Calculations on ZnHg$_{3}$S$_{4}$ (Amm2, No. 38) (cell parameters taken from ZnHg$_{3}$Se$_{4}$) with LDA yield a lowest optical phonon at the zone centre (negative if imaginary) of 11.41 cm⁻¹.
Calculations on K$_{4}$ZnSb$_{2}$ (R-3m, No. 166) (biaxial ε$_{∥}$ = +2%, (10-10) plane) with PBEsol yield a calculated band gap of 0.84 eV.
Calculations on Rb$_{2}$SeBr$_{4}$ (I4/mmm, No. 139) with r2SCAN yield a volume of 38.5 Å³/atom.
With WC, we obtain for NbRu2Al (Fm-3m) (-1.6% uniaxial strain along [001]) a density of states within about 0.2 eV of the Fermi level of 0.079 states/eV per atom.